Computed values

According to N12, ordered Mg0.25Cd0.25Zn0.5O (space group Cmmm) has an average electron effective mass of 0.21 mₑ.
According to r2SCAN, Hg2Zn4S3Se3 (space group P3m1) has an average electron effective mass of 0.11 mₑ.
At the LDA level, Rb2ZnSe2 (space group Ibam) shows an average electron effective mass of 0.21 mₑ.
At the PBEsol level, K2Ag2ThS4 (space group C2/m) shows an average electron effective mass of 0.57 mₑ.
At the PBEsol level, In2Ga3AlP6 (space group Pmm2) (remark: doubtful) shows an average electron effective mass of 0.12 mₑ.
At the r2SCAN level, La3YB4S12 (space group Pm) shows an average electron effective mass of 2.02 mₑ.
At the mBEEF level, ZnCN2 (space group R-3m) shows an average electron effective mass of 0.64 mₑ.
At the PBEsol level, YAl2GaN4 (space group Pm) shows an average electron effective mass of 0.26 mₑ.